## La4Te3 [Cmmm, No. 65]
GGA-PBEsol results
resistivity of a square wire of width 8 nm at room temperature, including spin-orbit coupling: 77.6 uOhm cm